{"formula": "Ta5Nb2Co6 (10-11) surface", "sg": "R-3m, #166", "case": "4.2 Å film", "xc": "r2SCAN+rVV10", "DOS within ~0.2 eV of EF [states/eV per atom]": 0.958, "near-EF spin polarization [%]": -11.98, "highest spin magnetic moment among all atomic sites [μB]": 1.340}
{"formula": "AuCuNi3Sn2", "sg": "Cm, #8", "xc": "PET-OMat-S (machine-learned potential)", "formation enthalpy [eV per atom]": -0.02}
{"formula": "NiAgIn2 (010) surface", "sg": "Imm2, #44", "case": "4.3 Å film", "xc": "HSE06", "calculated bandgap [eV]": 0.00}
{"formula": "In6GaP3As4", "sg": "R3m, #160", "case": "tellurium substituting for arsenic (TeAs) (site 4 of 4), 1 in 16", "xc": "r2SCAN", "remark": "doubtful", "ΔE_sub [eV]": 0.61}
{"formula": "CuCdAlS3", "sg": "Cm", "case": "neutral S vacancy (next to 2 Al, 1 Cd and 1 Cu), 36-atom cell, from the pure elements", "xc": "MACE-MPA-0 (machine-learned potential)", "defect formation energy [eV]": 3.31}
{"formula": "Sc4CoPd2Zn", "sg": "R-3m", "case": "(10-10) surface, 5.3 Å film", "xc": "r2SCAN+rVV10", "E_surf [J/m²]": 1.71}
{"formula": "HfTiSb", "sg": "P4/nmm", "case": "In substituting for Sb, 1 in 8", "xc": "HSE06", "remark": "doubtful: it includes the strain energy of another functional's geometry", "ΔE_sub [eV]": 1.34}
{"formula": "PtAg4Cu3", "sg": "Pmmm, #47", "xc": "r2SCAN", "mean atomic volume [Å³ per atom]": 14.9}
{"formula": "HfZr3Au2", "sg": "P4mm", "case": "(110) surface, 6.9 Å film", "xc": "LDA", "DOS within ~0.2 eV of EF [states/eV per atom]": 1.557}
{"formula": "Ge2SbTe2Se", "sg": "Pm, #6", "xc": "vdW-DF-cx", "remark": "doubtful: it includes the strain energy of another functional's geometry", "Ge2SbSe3–Ge2SbTe3 mixing energy (P21/m endmembers as reference) [meV per atom]": 3.290}
{"formula": "Cs2GeSe3", "sg": "C2/m, #12", "case": "iodine substituting for selenium (ISe) (site 1 of 3), 1 in 18", "xc": "AM05", "net magnetic moment of the simulation cell (spin only) [μB]": 1, "highest spin magnetic moment among all atomic sites [μB]": 0.125}
{"formula": "Ti2Rh3", "case": "thin (001)-oriented layer, about 8 Å thick, with Ni for the outermost Rh", "xc": "WC", "DOS within ~0.2 eV of EF [states/eV per atom]": 1.307}